Calculated properties

1. HfSn2NbS8 (C2/m): r2SCAN meta-GGA calculated energy band gap 0.00 eV
2. BaSiF6 (R-3), on the lattice of SrSiF6: HSE06 hybrid DFT (remark: doubtful: it relaxed to a cell whose proportions differ from the given one's by over 8%) calculated energy band gap 9.51 eV
3. NbMoAs4 (No. 10), under +0.75% shear between [010] and [001]: HSE12s calculated energy band gap 0.00 eV
4. VMo8 (No. 139), biaxial ε_∥ = +0.8%, (001) plane: DFT-LDA calculated energy band gap 0.00 eV
5. Sr4Si3O10 (No. 139): HSE06 hybrid DFT calculated energy band gap 5.26 eV
6. BaCaZr2O6 (No. 123), fixed BaCaTi2O6 cell: evGW0@r2SCAN calculated energy band gap 5.50 eV
7. ScAgHfS4 (No. 74): DD-PBE0 calculated energy band gap 1.34 eV
8. LaAu (No. 194), fixed LaPt cell: r2SCAN+rVV10 calculated energy band gap 0.00 eV
9. Sc3In2N5 (Immm), +1.5% biaxial strain in the (100) plane: r2SCAN meta-GGA calculated energy band gap 1.34 eV
10. hafnium dioxide (No. 29): DFT (PBEsol) calculated energy band gap 4.33 eV [lab value: HfO2 (phase not stated): band gap = 6.0 eV (gate oxide)]
11. BeGePSb (No. 9): DFT (PBEsol) (remark: doubtful: the gap is so narrow that the bands may be crossed or inverted) calculated energy band gap 0.10 eV
12. CsYMnCl6 (No. 162): DD-r2SCANH calculated energy band gap 4.78 eV